rev-vdW-DF2 gives H loss from Si₃H₈* to give SiH₃SiHSiH₃* and H* on the Si-terminated (112) facet of tetragonal-phase MoSi₂ already carrying 8.1 Cl adatoms per nm² (1.24 nm² cell) (remark: this method missed its lab check on clean surfaces' barriers; the layer has a lower arrangement that the search missed; the surface itself rearranges; the layer rearranges into a higher form than its reference, and a lower one may exist; may include a further rebuilding of the surface) an energy of the activated complex relative to the reactant in the gas phase of 1.39 eV and a change in apparent activation energy relative to the clean surface, both measured from the gas phase of 1.56 eV. HSE06 hybrid DFT predicts that the V_Ge-As_Ge complex in diamond-cubic Ge (space group Fd3̄m) (in its lowest form at each charge) has a hydrostatic strain-induced shift in formation energy for charge state q = -2 at ΔV/V = -1.5%, with E_F at the valence band maximum of -127 meV, a hydrostatic strain-induced shift in formation energy for charge state q = -2 at ΔV/V = +1.5%, with E_F at the valence band maximum of 106 meV, a change in defect formation energy at -2% biaxial strain in the (001) plane, most favorable orientation, charge state -2, Fermi level at the VBM of -562 meV, a change in defect formation energy at +2% biaxial strain in the (001) plane, most favorable orientation, charge state -2, Fermi level at the VBM of -278 meV, a ΔE_form (-1% strain, uniaxial stress ∥ [110], q = -2, E_F at VBM, most stable orientation) of -271 meV and a ΔE_form (+1% strain, uniaxial stress ∥ [110], q = -2, E_F at VBM, most stable orientation) of -77 meV. DD-PBE0 on HSE06 geometries predicts that the Cl_O-Be_Ga complex in monoclinic Ga₂O₃ (charge +1, spin 1/2, on the Ga site with 4 O at a mean 1.84 Å and the O site with 3 Ga at a mean 1.91 Å, about C1 symmetry, nucleus: Cl with 1 Be at 2.15 Å and 2 Ga at 2.36 to 2.40 Å, part of the defect, 2.89 Å from the atom with the most spin) (remark: the isotropic part lacks core polarization) has a ³⁵Cl isotropic hyperfine coupling constant of 3.43 MHz and a ³⁵Cl dipolar hyperfine constant T (A∥ = a_iso + 2T) of 4.70 MHz. DFT (PBEsol) predicts that a single Cu adatom at a square-microfacet (A-type) step on the Ti(0001) surface has a first-neighbour Ti distance at the step foot of 2.52 Å and a size of the Hirshfeld local spin moment at the step foot of 0.01 μB. PBEsol on r2SCAN geometries predicts that an Ru atom dissolved interstitially in amorphous WO₃ (mean over cells' lowest sites) (remark: not checked against measurements; a learned potential made the glass; this method may prefer other sites) has a charge-state transition level (2+/3+) referenced to the VBM of 1.42 eV. TASK on r2SCAN geometries gives heavily cadmium-doped 4H-SiC (P6_3mc) with 1.56% carbon-site substitution (7.6×10²⁰ cm⁻³) (periodic array of neutral dopants, site beside 4 Si (hexagonal), at the undoped r2SCAN lattice, site symmetry 3m, no spin-orbit coupling) (remark: not checked against measurements; other states lie between the host-like edges) a calculated gap between occupied and unoccupied bands of the doped supercell at the sampled k-points of 0.428 eV. HSE06 hybrid DFT predicts that the Ga_Al-C_Al complex in α-Al₂O₃ (space group R3̄c) (charge 0, spin 1/2, about C1 symmetry, nucleus: O with 1 C at 1.39 Å and 3 Al at 1.97 to 2.18 Å, 1.39 Å from the atom with the most spin) (remark: this charge is never the stable one) has a ¹⁷O hyperfine coupling (A_xx + A_yy + A_zz)/3 of -14.5 MHz, an A_dip(¹⁷O) (A∥ = A_iso + 2A_dip) of -13.7 MHz, a nuclear quadrupole coupling constant of ¹⁷O of -9.09 MHz, an EFG asymmetry (V_xx − V_yy)/V_zz of 0.22, a N↑ − N↓ in the atom's Voronoi cell of 0.067 electrons and a spin-up minus spin-down s occupation in the atom's PAW sphere of 0.002 electrons. r2SCAN molecular dynamics gives the recoil ejection of O from the surface of monoclinic ZrO₂(001), bare and reconstructed (kick along the outward normal to the O atom, which has 3 O-Zr bonds to the surface and lies 1.62 Å below the highest atom, 1.07 nm² cell at 0 K, one trajectory after a recoil of 12.44 eV) a ΔE_pot(t = 40.57 fs) of 8.82 eV, a ΔE_pot(t = 50.78 fs) of 9.70 eV, a ΔE_pot(t = 62.64 fs) of 10.18 eV, a ΔE_pot(t = 78.47 fs) of 10.57 eV and a ΔE_pot(t = 96.2 fs) of 10.62 eV. HSE06 hybrid DFT predicts that Zn_Al defect near the interface between amorphous Al₂O₃ and the amorphous In₃GaZn₂O₈ beneath it (0.3 Å into the amorphous Al2O3 from interface 1, at a site bonded to 4 O) (remark: one site in one model; shallow levels aren't counted) has a most stable defect charge state with the Fermi energy at the amorphous In₃GaZn₂O₈ valence-band edge of 1 e and a charge state of lowest formation energy at the conduction band minimum of amorphous In₃GaZn₂O₈ of -1 e. r2SCAN+rVV10 gives the reaction NH2(g) + H* → NH3(g) (abstraction by a radical) at a surface N adatom on H-covered GaN(0001)-2×2 with N adatoms (1.05 nm² cell) (remark: the saddle covers only part of the step; the saddle may be that of another motion) a zero point energy correction to the activation barrier from the path's start of -0.09 eV and a zero-point vibrational energy (ZPVE) correction to the TS energy, relative to the separated reactants of 0.12 eV. HSE06 hybrid DFT gives the N_O-N_O complex in C-type Y₂O₃ (charge -1, spin 1/2, about C2 symmetry, nucleus: Y with 5 O at 2.25 to 2.35 Å and 1 N at 2.35 Å, 2.35 Å from the atom with the most spin, mean of 2 alike) (remark: this charge is never the stable one; the isotropic part lacks core polarization) a ⁸⁹Y HFC principal value (smallest in magnitude) of -22.9 MHz, a ⁸⁹Y HFC principal value (middle in magnitude) of -23.0 MHz and a ⁸⁹Y principal hyperfine coupling constant (largest in magnitude) of -38.2 MHz. HSE06 hybrid DFT predicts that Pd_Cd in hawleyite (CdS) (with the pure elements as reservoirs) (remark: a hybrid suits this metal reservoir poorly; not checked against measurements) has a formation energy for E_F in the middle of the band gap of 2.23 eV, an energetically most favorable charge state, Fermi level halfway between VBM and CBM of 0.00 e, a formation energy (charge +2, Fermi level at VBM) of 1.46 eV, a formation energy (charge +1, Fermi level at VBM) of 1.74 eV, a formation energy (charge 0, Fermi level at VBM) of 2.23 eV and a formation energy (charge -1, Fermi level at VBM) of 3.77 eV. r2SCAN meta-GGA gives an O atom (bonded to 1 In and 3 Zn; 2.63 Å from the defect) at an O vacancy with one H 2.9 Å away (charge -1; as H on metal; the missing O was bonded to 4 Zn; the metals nearest to the vacant site are Zn at 1.5 Å, Zn at 1.6 Å, Zn at 1.8 Å, Zn at 2.3 Å and Zn at 3.2 Å) in indium zinc oxide (amorphous, 1 In per 2 Zn) (remark: such values missed their lab check; a learned potential made the glass; it may ionize in a larger cell; metals trap two of the electrons, and in HSE06 such forms are almost never as stable as charge +1) a C_Q(¹⁷O) of -4.16 MHz and an electric-field-gradient (EFG) asymmetry η of 0.60. harmonic transition-state theory on rev-vdW-DF2 gives acac* + HCOOH* → Hacac* + HCOO* on Rh(100) (Hacac: acetylacetone (enol), acac: acetylacetonate) (remark: this method missed its lab check on barriers; a lower minimum lies just before the saddle) a common logarithm of the rate constant of the forward reaction in s⁻¹ per site, at 200 °C and unit coverages of 13.0, a common logarithm of the rate constant of the forward reaction in s⁻¹ per site, at 300 °C and unit coverages of 13.1 and a common logarithm of the rate constant of the forward reaction in s⁻¹ per site, at 400 °C and unit coverages of 13.1. r2SCAN with HSE06 band edges gives vanadium (V, which isn't a vacancy) on B's site in BN (space group F-43m) (remark: such peaks were too low in GaN; this method missed its lab check on levels) a photoluminescence peak energy for radiative recombination of a conduction-band electron with the defect in charge state +1 of 3.03 eV. DFT (PBEsol) gives Cd-doped wurtzite ZnO with Cd on 8.33% of cation sites ((0001) film at +2% biaxial strain, one quasi-random Zn44Cd4O48 cell, single domain) (remark: the same calculation in r2SCAN+rVV10 missed its lab check; the gap is narrow, which makes responses unsure) an effective piezoelectric coefficient d33,f of a clamped film along the film normal of 9.42 pm/V.